Computed values

With r²SCAN, we obtain for GeMg3Ni2 in Fd-3m a heat of formation of -0.30 eV/atom.
With r²SCAN, we obtain for As2F12Sn in P2_13 a heat of formation of -2.31 eV/atom.
With LDA, we obtain for LaPt3Se4 in Pm-3n a G of 27 GPa and an E of 75 GPa.
Calculations on F12MnTa2 in R-3 with r²SCAN+U+rVV10 yield a crystal density of 5.30 g/cm3 and a decomposition energy (negative if stable) of -39 meV/atom.
With r²SCAN+U, we obtain for a H(i) center in Al3Li3MgMnO8 in R-3m a binding energy of a single interstitial H atom of -2.79 eV, an effective volume of one added hydrogen atom of 4.5 Å3 and a net spin moment change of the simulation cell after inserting one hydrogen atom of 1 μ_B.
With PBEsol, we obtain for MgPd5Te4 in C2 a volume per atom of 21.4 Å3/atom.
With r²SCAN, we obtain for C2N3Ti4V in Immm a crystal density of 5.38 g/cm3, a decomposition energy (negative if stable) of 29 meV/atom, a cohesive energy of the solid of 6.77 eV/atom and an electronic DOS g(EF) of 0.32 per eV per atom.
Calculations on the (102) face of Ge3Hf2Si in Amm2 with r²SCAN (remark: on the Si side of (102), next to Hf and Si) yield a r2SCAN H2(g) dissociative chemisorption barrier of 0.32 eV, an energy barrier for H2 dissociation from the molecularly adsorbed state (r²SCAN) of 0.40 eV and a H2 dissociation TS energy (r2SCAN) of 0.32 eV.
With r²SCAN+rVV10, we obtain for Ba3Ge2Se2 in Amm2 a volume per atom of 36.3 Å3/atom.
With r²SCAN+U+rVV10, we obtain for Cu2Ga4O7 in C2/m a bulk modulus B0 of 179 GPa.
Calculations on AgBiS2 in Fd-3m with r²SCAN+rVV10 yield a calculated minimum direct energy gap of 1.86 eV.
With r²SCAN, we obtain for Au4Ge5P3 in P1 a G of 33 GPa and an E of 88 GPa.
Calculations on the (100) face of Hf3N4 in Pnma with r²SCAN yield a γ_surf of 1.69 J m-2.
With r²SCAN, we obtain for CsNa3LiCa2Lu9O18 in Cm a bulk modulus B0 of 66 GPa.
Calculations on C2MgSi2 in R-3m with r²SCAN yield a donor level depth EC − ED (hydrogenic model) of 24.8 meV, an orbit radius of a donor electron in the hydrogenic model of 19.4 Å and an effective static dielectric constant seen by a point charge of 14.6.
Calculations on the (001) face of As3B14P11 in C2 with r²SCAN+rVV10 yield a γ_surf of 2.30 J m-2.